gas-phase dissociation Ru(CO)2(tBu-dad) → Ru(CO)2 + tBu-dad, tBu-dad: 1,4-di-tert-butyl-1,4-diazabutadiene by B2GP-PLYP-D3(BJ)//ωB97X-D3(BJ) (remark: not checked against measurements; a ground state's spin is unsure) => bond dissociation energy at 0 K 2.76 eV
interstitial O close to the interface of Al$_2$O$_3$ on the Ga-terminated (001) surface of GaAs, 0.5 Å into the GaAs from interface 2, the lower cation-terminated (001) face of GaAs against Al2O3, bonded to 1 As + 1 Ga at charge 0, bonded to 1 Al + 2 Ga at charge -2, Fermi level at the VBM of GaAs, against O2 molecules by r2SCAN (remark: one site in one model; not checked against measurements) => formation energy (charge 0) -1.40 eV
MgO, interstitial Be diffusion, path: the lowest for long-range travel, charge +2 by HSE06 (remark: not checked against measurements) => lowest principal value of the saddle's elastic dipole less the ground state's orientation average (positive if it expands the crystal) -6.2 eV, middle principal value of the saddle's elastic dipole less the ground state's orientation average (positive if it expands the crystal) 3.9 eV, highest principal value of the saddle's elastic dipole less the ground state's orientation average (positive if it expands the crystal) 17.9 eV
pyridine adsorbed on bare α-Al2O3(1-102), coverage 0.82 per nm², intact by r2SCAN+rVV10 => shortest bond from adsorbate N to surface Al 2.00 Å
monoclinic HfO$_2$, (Sr$_\text{Hf}$–Ta$_\text{Hf}$) defect complex, charge -2, spin 1/2, about C1 symmetry, nucleus: O with 1 Ta at 2.04 Å and 2 Hf at 2.06 to 2.12 Å, 2.04 Å from the atom with the most spin by r2SCAN on HSE06 geometries => net spin on the atom (in its Voronoi cell) 0.037 electrons
C_O-F complex near the a-Al$_2$O$_3$/a-InGaZnO$_4$ interface, a-InGaZnO$_4$ side of interface 1, d = 2.8 Å by HSE06 (remark: one site in one model; includes a wider rearrangement of the stack; an unsure charge correction; not checked against measurements) => passivation reaction energy (negative if exothermic) exchanging atoms with F2 molecules (Fermi level at mid-gap of amorphous InGaZnO4) -2.22 eV, passivation reaction energy (negative if exothermic) from HF, releasing 1/2 H2 (Fermi level at mid-gap of amorphous InGaZnO4) 0.68 eV
O vacancy with added N near the interface of amorphous Al$_2$O$_3$ on β-Ga$_2$O$_3$($\bar{2}$01), β-Ga$_2$O$_3$, d = 1.1 Å from interface 1 by HISS (remark: one site in one model; not checked against measurements) => binding energy (positive if bound) relative to a free N atom (charge +1 before and after) 4.25 eV, binding energy (positive if bound) relative to a free N atom (charge 0 before and after) 4.79 eV, binding energy (positive if bound) relative to a free N atom (Fermi level at the VBM of β-Ga2O3) 0.72 eV, binding energy (positive if bound) relative to a free N atom (Fermi level at mid-gap of β-Ga2O3) 3.90 eV, binding energy (positive if bound) relative to a free N atom (Fermi level at the CBM of β-Ga2O3) 6.41 eV
Si(110) covered with hydrogen except at the reacting site, those unreacted Si-H bonds that were held in place (9 per cell) around the step GeH3* → GeH* + H2(g) (at two bonded surface atoms (Si-GeH3 and Si-H)), A$_{cell}$ = 1.3 nm² by finite-field PBEsol (remark: not checked against measurements; each bond is taken as a local mode) => summed infrared intensity of their stretches (before the step, field normal to the surface) 54 km/mol
Na+In co-substituted ZnO in the zinc blende structure (cation site fractions: Na 25%, In 25%), relaxed lattice parameters and positions (zero stress), one Zn$_{24}$Na$_{12}$In$_{12}$O$_{48}$ SQS, no configurational averaging by r2SCAN+rVV10 => mean Bader charge of Zn 1.26 e, mean Bader charge of In 1.80 e, mean Bader charge of Na 0.85 e, mean Bader charge of O -1.29 e
breaking of the silicon–silicon bond in SiF$_3$-Si(GeH$_3$)$_3$ (a molecular model of SiGe) by the OH⁻ ion in water, microsolvated by 3 extra waters, 1 mol/L etchant, associative route by ωB97M-V/SMD//B3LYP-D4 (remark: this method missed its lab check) => Gibbs energy of the first transition state relative to the separated reactants (Si-O forms and 2 H transfers, 25 °C) 40.6 kJ/mol, Gibbs energy of the first intermediate relative to the separated reactants (adduct, 25 °C) -70.3 kJ/mol, Gibbs energy of the second transition state relative to the separated reactants (Si-O forms, 25 °C) -36.0 kJ/mol, Gibbs energy of the second intermediate relative to the separated reactants (adduct, 25 °C) -37.8 kJ/mol, Gibbs energy of the third transition state relative to the separated reactants (Si-Si breaks, 25 °C) -21.3 kJ/mol, Gibbs energy of the third intermediate relative to the separated reactants (with the bond broken and a new group on the center, 25 °C) -42.0 kJ/mol
VN (P$\bar{6}$m2), Au diffusing by the vacancy mechanism, substitutional on the N site, paired with a N vacancy, chemical potentials limited by the elemental phases or spontaneous vacancy formation, competing compounds neglected by r2SCAN (remark: this method missed its lab check; an upper bound; diffusion in real samples may be far faster) => activation energy of diffusion with equilibrium vacancies (V-rich) 3.69 eV, activation energy of diffusion with equilibrium vacancies (N-rich) 6.40 eV
H-terminated Ge(100)-(2×1), one H per dimer atom, after substituting Cl for 3.1 H per nm², reaction H(surface) + 1/2 Cl2(g) → Cl(surface) + 1/2 H2(g), A = 1.28 nm² per surface cell by rev-vdW-DF2//r2SCAN+rVV10 (remark: r2SCAN+rVV10 missed its lab check on metals) => mean reaction energy (from zero up to this coverage) -1.57 eV
gas-phase dissociation Ge(MeCp)2 → Ge(MeCp) + MeCp by r2SCAN-D4//ωB97X-D3(BJ) (remark: not checked against measurements) => bond dissociation energy at 0 K 2.53 eV
WSi$_2$ (I4/mmm), interstitial Cl diffusion, along the fastest axis, which lies in the (001) plane, Cl$_2$ pressure of 1 bar, dilute-solution approximation, ignoring compound phases by PBEsol + harmonic transition-state theory on rescaled r2SCAN geometries and vibrations (remark: not checked against measurements) => log10 of the permeability in atoms/(m s) (100 °C) -116.0, log10 of the permeability in atoms/(m s) (400 °C) -56.4, log10 of the permeability in atoms/(m s) (800 °C) -28.8
HfZrO4 (Pc), W on Hf's site, polar orthorhombic phase, Hf and Zr in alternate (001) planes, charge -1, spin 3/2, about C1 symmetry, nucleus: W with 6 O at 2.06 to 2.21 Å, part of the defect and with the most spin by HSE06 (remark: transition-metal guests' couplings missed their lab check; much of the isotropic part may be the PAW potential's error; the PAW potential made test molecules' isotropic parts too large; the orbital term is left out, and may be large; the isotropic part lacks core polarization; in a test radical the isotropic part was over 25% off the all-electron value) => isotropic ¹⁸³W hyperfine coupling a -148 MHz
adsorbate-free Mo (110) facet, surface Mo atom (bonded to H and 10 Mo; level with the adsorbate-free surface's top heavy atom; one of 2 alike) beside reacted AlH3(NMe3) (split into C3H11AlN (on Mo) and H (on Mo)), at a coverage of 0.89/nm² by PBEsol ΔSCF on r2SCAN+rVV10 geometries (remark: its lab check passed, but had no case like this; other products may be lower) => core-level Mo 3d5/2 binding energy (from the Fermi level, calibrated to one measured line) 227.71 eV, core-level Mo 3d5/2 binding-energy shift (relative to the substrate's own line) -0.19 eV
wurtzite AlN (P63mc), Pt on Al's site, charge 0, spin 3/2, about C3v symmetry, nucleus: Pt with 4 N at 2.09 to 2.10 Å, part of the defect and with the most spin by DD-PBE0 on HSE06 geometries (remark: transition-metal guests' couplings missed their lab check; the orbital term is left out, and may be large) => axial ¹⁹⁵Pt hyperfine coupling b (A∥ = a + 2b) -6.16 MHz
beta-Si3N4 (P63/m), interstitial Ir, charge -3, atom: N with 4 Si at 1.80 to 1.95 Å, 2.8 Å from the defect by HSE06 ΔSCF on r2SCAN geometries (remark: such values missed their lab check) => core-level N 1s binding-energy shift (relative to the same site in the perfect crystal) -3.00 eV, core-level N 1s binding-energy shift (relative to the mean over N's sites in the perfect crystal) -2.90 eV
In-Zn-O in the amorphous phase (In:Zn at. ratio 1:2), O atom (bonded to 4 Zn; 3.99 Å from the defect) at an O vacancy holding one H (charge +1; as H on metal; the missing O was bonded to 3 Zn; nearest metals Zn at 1.7 Å, Zn at 1.8 Å, Zn at 2.7 Å, Zn at 2.9 Å and Zn at 3.2 Å) by HSE06 on r2SCAN geometries (remark: such values missed their lab check; a learned potential made the glass) => quadrupole coupling C_Q of ¹⁷O 1.87 MHz
zircon (ZrSiO$_4$), (La$_\text{Zr}$–H$_\text{i}$) defect complex, ground-state configuration in each charge state by HSE06 (remark: the supercell may bias an open shell's anisotropy; not checked against measurements) => slope of the formation energy with tensile biaxial strain in the (001) plane (charge +2, Fermi level at the valence band top) -261 meV/%, slope of the formation energy with tensile strain under uniaxial stress along [100] (charge +2, Fermi level at the valence band top, minimum over orientations) -143 meV/%, slope of the formation energy with tensile strain under uniaxial stress along [100] (charge +2, Fermi level at the valence band top, maximum over orientations) -106 meV/%
Hf at the Σ5 (210)[001] symmetric tilt grain boundary in fcc Rh, most stable site, one solute atom per 0.81 nm² by r2SCAN => shortest Hf-Rh distance from the solute 2.67 Å, Bader charge of the Hf solute 1.81 e, Voronoi volume of the Hf solute 16.1 Å³
breakdown of CCH$_2$CCHCHCC already adsorbed on iridium (100) into CCHCHCC* and CH$_2$C* by rev-vdW-DF2 (remark: this method missed its lab check; the barrier may be too low, as DFT didn't follow the whole path) => activation barrier from the adsorbed reactant 1.17 eV
the reaction cyclo[C(O)CCHCH2CHCCH2CH2]* → CCHCH2CHCCH2CH2CO* on Pt(111) by r2SCAN+rVV10//rev-vdW-DF2 (remark: not checked against measurements) => reaction energy (each species adsorbed separately) -0.78 eV
amorphous indium gallium zinc oxide with an atomic ratio of In:Ga:Zn = 4:1:1, In atom (bonded to 5 O; 3.99 Å from the defect) at an O vacancy (charge 0; the missing O was bonded to 4 In; nearest metals In at 2.0 Å, In at 2.1 Å, In at 2.5 Å, In at 2.7 Å and Ga at 3.4 Å) by r2SCAN (remark: such values missed their lab check, which had only other elements; a learned potential made the glass) => quadrupole coupling C_Q of ¹¹⁵In 312 MHz, field-gradient asymmetry η 0.24